First-principles data

rocksalt-structured ZnO with substitutional Ti (4.17% of cation sites) and charge-compensating cation vacancies (4.17% of cation sites), σ = 0, single SQS configuration, Zn44Ti2O48 | DFT-r2SCAN (remark: not checked against measurements) | lattice constant a 4.260 Å
gaseous Zn(NHtBu)2, name: bis(tert-butylamido)zinc | G0W0@ωB97X-D3(BJ)//ωB97X-D3(BJ) (remark: not checked against measurements) | binding energy of occupied level 14 (counted from the highest, with levels of like energy grouped) 15.1 eV | binding energy of occupied level 15 (counted from the highest, with levels of like energy grouped) 15.5 eV | binding energy of occupied level 16 (counted from the highest, with levels of like energy grouped) 15.7 eV | binding energy of occupied level 17 (counted from the highest, with levels of like energy grouped) 16.6 eV | binding energy of occupied level 18 (counted from the highest, with levels of like energy grouped) 16.6 eV | binding energy of occupied level 19 (counted from the highest, with levels of like energy grouped) 16.9 eV
reaction Rh(CH2CHCHCH2)(Cp)* + O* → Rh(CH2CHCCH2)(Cp)* + OH* on Rh(211) precovered with 7.9 O per nm², periodic surface cell of 1.78 square nanometres | optB88-vdW//rev-vdW-DF2 (remark: the same calculation in rev-vdW-DF2 missed its lab check on clean surfaces' barriers; the barrier may be too high, as the path starts above the reactants' lowest state; the layer rearranges into a higher form than its reference, and a lower one may exist; the clean surface's cell may differ in width; it binds differently on the clean surface) | energy of the transition state less that on the clean surface, both relative to the gas 3.02 eV
amorphous Ga-Zn oxide (Ga:Zn = 1:2), 84 O atoms, defect-free, quenched sample 4 | r2SCAN with semicore states (remark: such values missed their lab check; a learned potential made the glass) | mean size of the quadrupole coupling C_Q of ¹⁷O (over all) 3.62 MHz | mean size of the quadrupole coupling C_Q of ¹⁷O (over the 39 bonded to 3 metals) 4.76 MHz | mean size of the quadrupole coupling C_Q of ¹⁷O (over the 45 bonded to 4 metals) 2.63 MHz